Calculated properties

- the aqueous cleavage of the Si-H bond of SiH2(SiH3)-H (a cluster model of silicon) by HF with H3O⁺, 3 further explicit waters, etchant at 1 mol/L, its parts already together, direct path with no adduct: ωB97M-V/SMD//B3LYP-D4 (remark: this method missed its lab check; the change with temperature is unreliable) largest free energy barrier at 80 °C measured from the reactants or any preceding minimum 108.6 kJ mol⁻¹, common logarithm of the transition-state theory (TST) rate per bond per second with 1 molar pre-associated etchant at 80 °C -3.2
- gadolinium- and silicon-doped Pca2_1 Hf$_{0.5}$Zr$_{0.5}$O$_2$ with the two dopants on 6.25% and 3.12% of the cation sites respectively and 1.56% of the O sites vacant for charge compensation, zero external stress, random alloy modelled by one Zr$_{15}$Hf$_{14}$Gd$_2$SiO$_{63}$ SQS: HSE06 (remark: not checked against measurements) B$_{VRH}$ 192 GPa, modulus of rigidity (Hill average) 93 GPa
- ruthenium deposition on Ru(0001) by thermal ALD cycles of a Ru(butadiene)(PhEt) dose, exposure to HI and a final H$_2$ step, doses: 10 Pa for 2 s then 100 Pa for 10 s then 100 Pa for 10 s, with 5 s purges, PhEt: ethylbenzene: a mean-field microkinetic model on r²SCAN+rVV10//rev-vdW-DF2 (worse than guessing on published processes) (remark: this model missed its lab check; the precursor already loosens a ligand as it lands; the model has no sink for the precursor's carbon, so any that stays limits growth) T$_{min}$ of the ALD window (scan range 50–400 °C) 400 °C
- H interstitial in an amorphous In-Zn mixed oxide (In:Zn = 5:1 by moles of metal), 174-atom supercell, sample 3, E$_F$ at the CBM, referenced to ½H$_2$: HSE06 (relaxed in HSE06) (remark: a learned potential made the glass; the activation energy is too high, to judge by measurements; corrected for the glass's own relaxation) E$_f$ + E$_m$ (lowest formation energy, long-range migration barrier), q = +1 -0.55 eV